{"formula": "orthorhombic CaAg2GeO4", "sg": "I222", "xc": "SevenNet-0 (machine-learned potential)", "softest optical mode frequency at q = 0 (negative if unstable) [1/cm]": 50.07}
{"formula": "tetragonal Ti2TaMoRh2", "sg": "P4mm", "xc": "HSE12s", "softest optical mode frequency at q = 0 (negative if unstable) [1/cm]": 56.02}
{"formula": "monoclinic Pb4Zn4Se2Te3S3", "sg": "Pm", "xc": "PET-OMAD-S (machine-learned potential)", "softest optical mode frequency at q = 0 (negative if unstable) [1/cm]": -44.49}
{"formula": "rhombohedral In5Ga2N7", "sg": "R3m", "xc": "GFN1-xTB (tight binding)", "softest optical mode frequency at q = 0 (negative if unstable) [1/cm]": 33.91}
{"formula": "monoclinic Al6PAs2Sb3", "sg": "Cm", "xc": "PET-MAD-S 1.6 (machine-learned potential)", "softest optical mode frequency at q = 0 (negative if unstable) [1/cm]": 49.19}
{"formula": "rhombohedral Na3VSSe3", "sg": "R3m", "xc": "GGA-PBEsol", "softest optical mode frequency at q = 0 (negative if unstable) [1/cm]": 26.40, "average electronic part of the relative permittivity": 2.585, "directionally averaged long-wavelength refractive index": 1.608}
{"formula": "rhombohedral Ba4RhAg3", "sg": "R-3m", "xc": "GGA-PBEsol", "softest optical mode frequency at q = 0 (negative if unstable) [1/cm]": 35.81}
{"formula": "MgCd4Zn3Te8", "sg": "P3m1", "xc": "PET-MAD-S 1.6 (machine-learned potential)", "softest optical mode frequency at q = 0 (negative if unstable) [1/cm]": 14.22}
{"formula": "Y4Ir3Au", "sg": "P4/mmm", "xc": "PET-OMat-S (machine-learned potential)", "softest optical mode frequency at q = 0 (negative if unstable) [1/cm]": 44.77}
{"formula": "SrPdZnAsSb", "sg": "P4/nmm", "xc": "GGA-PBEsol", "softest optical mode frequency at q = 0 (negative if unstable) [1/cm]": -35.97}
{"formula": "CdB2O4", "sg": "I4/m", "xc": "GGA-PBEsol", "softest optical mode frequency at q = 0 (negative if unstable) [1/cm]": 52.03}
{"formula": "tetragonal SrMg2AlGe", "sg": "I4mm", "xc": "PET-MAD-S 1.6 (machine-learned potential)", "softest optical mode frequency at q = 0 (negative if unstable) [1/cm]": 57.86}